{"formula": "Sr2Ca2Mg", "sg": "I4/mmm", "xc": "r2SCAN+rVV10", "elongation of the equilibrium crystal habit": 1, "flatness of the Wulff construction": 1.07, "area fraction of the dominant facet family in the Wulff shape [%]": 31, "average surface energy of the equilibrium crystal shape [J/m^2]": 0.537, "formation energy of a 5 nm nanoparticle [eV/atom]": 0.175, "sphericity of the equilibrium crystal shape": 0.94}
{"formula": "Cd4SeS3", "sg": "P-43m", "xc": "r2SCAN+rVV10", "elongation of the equilibrium crystal habit": 1, "flatness of the Wulff construction": 1, "area fraction of the dominant facet family in the Wulff shape [%]": 96, "average surface energy of the equilibrium crystal shape [J/m^2]": 0.55, "formation energy of a 5 nm nanoparticle [eV/atom]": -0.652, "sphericity of the equilibrium crystal shape": 0.916}
{"formula": "LuAsSe", "sg": "Pnma", "xc": "r²SCAN", "elongation of the equilibrium crystal habit": 1.01, "flatness of the Wulff construction": 1.73, "area fraction of the dominant facet family in the Wulff shape [%]": 43, "average surface energy of the equilibrium crystal shape [J/m^2]": 0.594, "formation energy of a 5 nm nanoparticle [eV/atom]": -1.421, "sphericity of the equilibrium crystal shape": 0.87}
{"formula": "WP4", "sg": "C2/c", "xc": "r²SCAN", "elongation of the equilibrium crystal habit": 1.08, "flatness of the Wulff construction": 1.016, "area fraction of the dominant facet family in the Wulff shape [%]": 44, "average surface energy of the equilibrium crystal shape [J/m^2]": 1.10, "formation energy of a 5 nm nanoparticle [eV/atom]": -0.139, "sphericity of the equilibrium crystal shape": 0.90}
{"formula": "MgNi3P2", "sg": "C2/m", "xc": "r²SCAN", "elongation of the equilibrium crystal habit": 1.04, "flatness of the Wulff construction": 1.02, "area fraction of the dominant facet family in the Wulff shape [%]": 41, "average surface energy of the equilibrium crystal shape [J/m^2]": 1.246, "formation energy of a 5 nm nanoparticle [eV/atom]": -0.483, "sphericity of the equilibrium crystal shape": 0.92}
{"formula": "orthorhombic LaBO3", "xc": "r2SCAN+rVV10", "elongation of the equilibrium crystal habit": 1.03, "flatness of the Wulff construction": 1.24, "area fraction of the dominant facet family in the Wulff shape [%]": 30, "average surface energy of the equilibrium crystal shape [J/m^2]": 1.081, "formation energy of a 5 nm nanoparticle [eV/atom]": -3.282, "sphericity of the equilibrium crystal shape": 0.92}
{"formula": "BaZn3", "sg": "Pmmn", "xc": "r2SCAN+rVV10", "elongation of the equilibrium crystal habit": 1.06, "flatness of the Wulff construction": 1.06, "area fraction of the dominant facet family in the Wulff shape [%]": 38, "average surface energy of the equilibrium crystal shape [J/m^2]": 0.79, "formation energy of a 5 nm nanoparticle [eV/atom]": -0.064, "sphericity of the equilibrium crystal shape": 0.95}
{"formula": "SnOsSc2", "sg": "P4/mmm", "xc": "r²SCAN", "elongation of the equilibrium crystal habit": 1, "flatness of the Wulff construction": 1.303, "area fraction of the dominant facet family in the Wulff shape [%]": 24, "average surface energy of the equilibrium crystal shape [J/m^2]": 1.44, "formation energy of a 5 nm nanoparticle [eV/atom]": -0.361, "sphericity of the equilibrium crystal shape": 0.96}
{"formula": "FeKAs2O7", "sg": "P-1", "xc": "r2SCAN+rVV10", "elongation of the equilibrium crystal habit": 1.15, "flatness of the Wulff construction": 1.23, "area fraction of the dominant facet family in the Wulff shape [%]": 30, "average surface energy of the equilibrium crystal shape [J/m^2]": 0.53, "formation energy of a 5 nm nanoparticle [eV/atom]": -1.560, "sphericity of the equilibrium crystal shape": 0.84}
{"formula": "Ga2Y6O", "sg": "P2_1/c", "xc": "r²SCAN", "elongation of the equilibrium crystal habit": 1.01, "flatness of the Wulff construction": 1.08, "area fraction of the dominant facet family in the Wulff shape [%]": 17, "average surface energy of the equilibrium crystal shape [J/m^2]": 1.10, "formation energy of a 5 nm nanoparticle [eV/atom]": -0.816, "sphericity of the equilibrium crystal shape": 0.96}
{"formula": "SrHg2In2", "sg": "I4/mmm", "xc": "r2SCAN+rVV10", "elongation of the equilibrium crystal habit": 1.16, "flatness of the Wulff construction": 1, "average surface energy of the equilibrium crystal shape [J/m^2]": 0.73, "formation energy of a 5 nm nanoparticle [eV/atom]": -0.280, "sphericity of the equilibrium crystal shape": 0.93, "relative area of the {001} form in the equilibrium morphology [%]": 1.1}
{"formula": "GaZr3C", "sg": "Cmcm", "xc": "r²SCAN", "elongation of the equilibrium crystal habit": 1.04, "flatness of the Wulff construction": 1.138, "area fraction of the dominant facet family in the Wulff shape [%]": 29, "average surface energy of the equilibrium crystal shape [J/m^2]": 1.97, "formation energy of a 5 nm nanoparticle [eV/atom]": -0.501, "sphericity of the equilibrium crystal shape": 0.94}
{"formula": "Sn2La2O7", "sg": "C2/m", "xc": "r2SCAN+rVV10", "remark": "with most of the surface rearranged", "elongation of the equilibrium crystal habit": 1.04, "flatness of the Wulff construction": 1.1, "average surface energy of the equilibrium crystal shape [J/m^2]": 1.046, "formation energy of a 5 nm nanoparticle [eV/atom]": -2.481}
{"formula": "MoSb2Se", "sg": "P2_1/c", "xc": "r²SCAN", "elongation of the equilibrium crystal habit": 1.26, "flatness of the Wulff construction": 1.74, "area fraction of the dominant facet family in the Wulff shape [%]": 35, "average surface energy of the equilibrium crystal shape [J/m^2]": 0.529, "formation energy of a 5 nm nanoparticle [eV/atom]": -0.190, "sphericity of the equilibrium crystal shape": 0.81}
{"formula": "SnBaF6", "sg": "R-3", "xc": "r²SCAN", "elongation of the equilibrium crystal habit": 1.49, "flatness of the Wulff construction": 1, "area fraction of the dominant facet family in the Wulff shape [%]": 68, "average surface energy of the equilibrium crystal shape [J/m^2]": 0.33, "formation energy of a 5 nm nanoparticle [eV/atom]": -3.329, "sphericity of the equilibrium crystal shape": 0.89}
{"formula": "Y2Zn15Ga2", "sg": "R-3m", "xc": "r2SCAN+rVV10", "elongation of the equilibrium crystal habit": 1.09, "flatness of the Wulff construction": 1, "area fraction of the dominant facet family in the Wulff shape [%]": 26, "average surface energy of the equilibrium crystal shape [J/m^2]": 1.36, "formation energy of a 5 nm nanoparticle [eV/atom]": -0.119, "sphericity of the equilibrium crystal shape": 0.97}
{"formula": "Zr5N6", "sg": "C2/m", "xc": "r²SCAN", "elongation of the equilibrium crystal habit": 1.02, "flatness of the Wulff construction": 1.01, "area fraction of the dominant facet family in the Wulff shape [%]": 65, "average surface energy of the equilibrium crystal shape [J/m^2]": 1.325, "formation energy of a 5 nm nanoparticle [eV/atom]": -1.680, "sphericity of the equilibrium crystal shape": 0.82}
{"formula": "BiNaO2", "sg": "C2/c", "xc": "r2SCAN+rVV10", "elongation of the equilibrium crystal habit": 1.32, "flatness of the Wulff construction": 1.24, "area fraction of the dominant facet family in the Wulff shape [%]": 29, "average surface energy of the equilibrium crystal shape [J/m^2]": 0.47, "formation energy of a 5 nm nanoparticle [eV/atom]": -1.465, "sphericity of the equilibrium crystal shape": 0.90}
{"formula": "BeHo5S4", "sg": "I4/m", "xc": "r2SCAN+rVV10", "elongation of the equilibrium crystal habit": 1.06, "flatness of the Wulff construction": 1, "average surface energy of the equilibrium crystal shape [J/m^2]": 1.04, "formation energy of a 5 nm nanoparticle [eV/atom]": -1.692, "sphericity of the equilibrium crystal shape": 0.84}
{"formula": "BeDyGe", "sg": "P-6m2", "xc": "r²SCAN", "elongation of the equilibrium crystal habit": 1, "flatness of the Wulff construction": 1.064, "average surface energy of the equilibrium crystal shape [J/m^2]": 1.51, "formation energy of a 5 nm nanoparticle [eV/atom]": -0.544, "sphericity of the equilibrium crystal shape": 0.93}
{"formula": "IrCoCa2O6", "sg": "P2_1/c", "xc": "r²SCAN", "elongation of the equilibrium crystal habit": 1.07, "flatness of the Wulff construction": 1.03, "area fraction of the dominant facet family in the Wulff shape [%]": 17, "average surface energy of the equilibrium crystal shape [J/m^2]": 1.263, "formation energy of a 5 nm nanoparticle [eV/atom]": -1.854, "sphericity of the equilibrium crystal shape": 0.95}
{"formula": "L12 Al3Ti", "sg": "Pm-3m", "xc": "r²SCAN", "elongation of the equilibrium crystal habit": 1, "flatness of the Wulff construction": 1, "area fraction of the dominant facet family in the Wulff shape [%]": 96, "average surface energy of the equilibrium crystal shape [J/m^2]": 1.086, "formation energy of a 5 nm nanoparticle [eV/atom]": -0.262, "sphericity of the equilibrium crystal shape": 0.86}
{"formula": "Bi3RhMn", "sg": "Cmmm", "xc": "r²SCAN", "elongation of the equilibrium crystal habit": 1.25, "flatness of the Wulff construction": 4.75, "area fraction of the dominant facet family in the Wulff shape [%]": 71, "average surface energy of the equilibrium crystal shape [J/m^2]": 0.26, "formation energy of a 5 nm nanoparticle [eV/atom]": -0.079, "sphericity of the equilibrium crystal shape": 0.61}
{"formula": "Bi2La3Se", "sg": "P-3m1", "xc": "r2SCAN+rVV10", "elongation of the equilibrium crystal habit": 1, "flatness of the Wulff construction": 1.01, "area fraction of the dominant facet family in the Wulff shape [%]": 99, "average surface energy of the equilibrium crystal shape [J/m^2]": 0.649, "formation energy of a 5 nm nanoparticle [eV/atom]": -1.411}
{"formula": "SnAg3Se4", "sg": "I-42m", "xc": "r2SCAN+rVV10", "elongation of the equilibrium crystal habit": 1, "flatness of the Wulff construction": 1.05, "area fraction of the dominant facet family in the Wulff shape [%]": 42, "average surface energy of the equilibrium crystal shape [J/m^2]": 0.43, "formation energy of a 5 nm nanoparticle [eV/atom]": -0.104, "sphericity of the equilibrium crystal shape": 0.96}
{"formula": "CeCoAl4", "sg": "Pmma", "xc": "r²SCAN", "elongation of the equilibrium crystal habit": 1.06, "flatness of the Wulff construction": 1.11, "area fraction of the dominant facet family in the Wulff shape [%]": 36, "average surface energy of the equilibrium crystal shape [J/m^2]": 1.437, "formation energy of a 5 nm nanoparticle [eV/atom]": -0.289, "sphericity of the equilibrium crystal shape": 0.95}
{"formula": "In2ZnTe4", "sg": "I-4", "xc": "r2SCAN+rVV10", "elongation of the equilibrium crystal habit": 1.06, "flatness of the Wulff construction": 1, "area fraction of the dominant facet family in the Wulff shape [%]": 45, "average surface energy of the equilibrium crystal shape [J/m^2]": 0.50, "formation energy of a 5 nm nanoparticle [eV/atom]": -0.340, "sphericity of the equilibrium crystal shape": 0.95}
{"formula": "HfTa2C3", "sg": "Immm", "xc": "r2SCAN+rVV10", "elongation of the equilibrium crystal habit": 1, "flatness of the Wulff construction": 1.001, "average surface energy of the equilibrium crystal shape [J/m^2]": 2.11, "formation energy of a 5 nm nanoparticle [eV/atom]": -0.657, "sphericity of the equilibrium crystal shape": 0.81}
{"formula": "PdTa2S5", "sg": "Cmcm", "xc": "r2SCAN+rVV10", "elongation of the equilibrium crystal habit": 1.33, "flatness of the Wulff construction": 3.52, "area fraction of the dominant facet family in the Wulff shape [%]": 60, "average surface energy of the equilibrium crystal shape [J/m^2]": 0.35, "formation energy of a 5 nm nanoparticle [eV/atom]": -0.895, "sphericity of the equilibrium crystal shape": 0.68}
{"formula": "chalcopyrite SnZnAs2", "xc": "r2SCAN+rVV10", "elongation of the equilibrium crystal habit": 1.06, "flatness of the Wulff construction": 1, "area fraction of the dominant facet family in the Wulff shape [%]": 34, "average surface energy of the equilibrium crystal shape [J/m^2]": 0.84, "formation energy of a 5 nm nanoparticle [eV/atom]": -0.087, "sphericity of the equilibrium crystal shape": 0.97}
{"formula": "YLa2As2", "sg": "P4/mbm", "xc": "r²SCAN", "elongation of the equilibrium crystal habit": 1.22, "flatness of the Wulff construction": 1, "area fraction of the dominant facet family in the Wulff shape [%]": 32, "average surface energy of the equilibrium crystal shape [J/m^2]": 0.89, "formation energy of a 5 nm nanoparticle [eV/atom]": -1.233, "sphericity of the equilibrium crystal shape": 0.95}
{"formula": "SnNi2Tb2", "sg": "P4/mbm", "xc": "r2SCAN+rVV10", "elongation of the equilibrium crystal habit": 1, "flatness of the Wulff construction": 1.06, "area fraction of the dominant facet family in the Wulff shape [%]": 38.8, "average surface energy of the equilibrium crystal shape [J/m^2]": 1.46, "formation energy of a 5 nm nanoparticle [eV/atom]": -0.394, "sphericity of the equilibrium crystal shape": 0.96}